Computed values

formula	space group	system	theory	remark	surface energy [J/m²]	experimental value
coesite (SiO2)	C2/c, No. 15	(010)-oriented surface	r²SCAN	may be polar	2.6	SiO2 (amorphous): mean surface energy 0.259 J/m² (296 K, surface enthalpy, dried precipitated silica gel, heat of solution calorimetry)
Zr4Co4Si7	I4/mmm	(321) surface, no spin	r²SCAN	-	2.3	-
MnFeGe2	P21	(001) surface	r²SCAN	-	1.0	-
GdNi2B2	I4/mmm	(116) surface	r²SCAN	-	1.8	-
Hf2ZrN4	Cmcm	(001) surface	r2SCAN+rVV10	may be polar	2.2	-
AgCu2SbTe4 (121)	I-4, No. 82	-	r2SCAN+rVV10	-	0.4	-
Ca4Al6O13	I-43m	(110) surface	r²SCAN	may be polar	1.6	-
ScMoSi (20-21)	P-62m, No. 189	-	r²SCAN	-	2.0	-